- K4NiPdS4 [C2/m], -1.2% biaxial strain in the (001) plane: HSE06 a 9.940 Å, unit-cell parameter b 7.056 Å, lattice parameter c 7.044 Å, theoretical density 3.205 g/cc, average distance from each atom to its closest neighbor 2.648 Å, shortest Pd–neighbor distance in the first coordination shell 2.367 Å